Computed values

compound & theory & remark & CBM of PbSe relative to CaCN2 [eV] \\
\hline
PbSe(110) [Fm-3m]/CaCN2(01-12) [R-3m] heterojunction & r2SCAN+rVV10 with HSE06 band edges & this method missed its lab check & -3.43 \\